Computed values

Formula & Case & Method & Remark & La segregation energy with respect to the middle of the slab (negative values favour segregation) [eV per La] \\
\hline
unsupported 6-cation-layer (100) slab cleaved from ferroelectric o-Hf0.5Zr0.5O2 (Pca21) & polar axis c, Hf and Zr in alternate planes, 1×2 cell, bare, doped with 1 La for Hf and 1 F for O per 51 Å² cell, dopants in the outermost cation layer at the face with the lower vacuum level before doping & LDA on r2SCAN+rVV10 geometries & the same calculation in r2SCAN+rVV10 missed its lab check; the doped film is only metastable & -2.081 \\
freestanding (01-12)-oriented α-Al2O3 (corundum structure, R-3c) film 8 cation layers thick & indexed on a 4.8 × 4.8 × 13.0 Å cell, 2×2 supercell, clean, 1 La substituting for Al per 97 Å² cell in the second cation layer & r2SCAN+rVV10 & this method missed its lab check & -1.056 \\
free-standing (-111) slab of monoclinic (P21/c) HfO2 with 6 cation layers & H2O-covered faces (2 per face), doped with 2 La on Hf sites and 1 O vacancy per 44 Å² cell, dopants in the topmost cation layer & LDA on r2SCAN+rVV10 geometries & the same calculation in r2SCAN+rVV10 missed its lab check; includes a lasting rearrangement of the host & -1.115 \\
a free-standing (0001) film of 7 cation layers cut from wurtzite (P63mc) AlN & 2×2 cell, with 3 × (OH⁻ added on the positive face and H⁺ added on the negative face), doped with 1 La for Al per 33 Å² cell, dopants in the outermost cation layer at the polarization's negative face & LDA on r2SCAN+rVV10 geometries & the same calculation in r2SCAN+rVV10 missed its lab check; includes a lasting rearrangement of the host & -1.862 \\